Calculated properties

We ran HSE06 on Zr substituting for Hf (3-fold site) in Hf8C4N (R-3m) (1 in 16) and found that its substitution energy is -0.02 eV.
We ran LDA+U on hafnium trisulfide (HfS₃) (P2₁/m, no. 11) and found that its theoretical widest gap near the Fermi level is 0.921 eV and its theoretical gap between filled and empty levels is 0.921 eV. Measurements on HfS3 (P21/m) find an optical gap of 2.8 eV (ZrSe3 type, optical absorption).